crystal	method	remark	adatom adsorption energy E_ads (gas-phase atom as zero, negative if bound) [eV]
a single Ru adatom on monolayer MoS2 under 1.5% of biaxial tension	rev-vdW-DF2	the same calculation in r2SCAN+rVV10 missed its lab check on metal adatoms	-3.260
single copper adatom on Co(0001) whose surface layer is a quarter Sb	RPBE	the same calculation in r2SCAN+rVV10 missed its lab check on metal adatoms; the added element's arrangement is assumed	-2.185
a single Cu adatom on Mo(110) with Pt in a quarter of its top layer	r2SCAN+rVV10	this method missed its lab check on metal adatoms; the added element's arrangement is assumed	-3.764
single Ru adatom atop a coherently strained Al monolayer on Ru(0001)	GGA-PBEsol	the same calculation in r2SCAN+rVV10 missed its lab check on metal adatoms; the added element's arrangement is assumed	-6.194
single cobalt adatom on Ta(110) whose surface layer is a quarter In	r2SCAN+rVV10	this method missed its lab check on metal adatoms; functionals disagree on its spin; the added element's arrangement is assumed	-4.258
Rh adatom (single) on Rh(111), top layer Rh_3Bi in composition	RPBE	the same calculation in r2SCAN+rVV10 missed its lab check on metal adatoms; the added element's arrangement is assumed	-3.456
single ruthenium adatom on Cu(111) whose surface layer is a quarter Co	RPBE	the same calculation in r2SCAN+rVV10 missed its lab check on metal adatoms; the added element's arrangement is assumed	-3.733
isolated Cu adatom on Cl-covered Si(111) (Cl bound 1:1 to the top-layer Si atoms)	GGA-PBEsol	the same calculation in r2SCAN+rVV10 missed its lab check on metal adatoms	-2.393
F adatom on Ir(111)	r2SCAN+rVV10	not checked against measurements	-3.435
a single Ru adatom on two layers of pseudomorphic Pd on W(110)	r2SCAN+rVV10	this method missed its lab check on metal adatoms; the adatom is metastable, as it's lower once it enters or rearranges the surface; the added element's arrangement is assumed	-4.568
a single W adatom on monolayer MoTe2	HSE06+D3(BJ)//r2SCAN+rVV10	the same calculation in r2SCAN+rVV10 missed its lab check on metal adatoms; the adatom is metastable, as it's lower once it enters or rearranges the surface	-1.903
a single Al adatom on Al(111) with In in a quarter of its top layer	GGA-PBEsol	the same calculation in r2SCAN+rVV10 missed its lab check on metal adatoms; the added element's arrangement is assumed	-3.167